DFT results

- substitutional P on the Ni site at the coincidence-site-lattice interface between Si-terminated NiSi₂(111) and Ti-terminated TiN(111), most stable site, solute coverage 1 atom per 0.88 nm², 7:12 coincidence cell, 10.9° rotation, TiN strained -2.8% and -2.8%: r2SCAN (remark: an idealized interface, with no sites tried inside the TiN) shortest P-Si distance from the solute 2.30 Å, shortest P-Ti distance from the solute 2.46 Å, Bader charge of the P solute -1.51 e, Voronoi volume of the P solute 14.8 Å³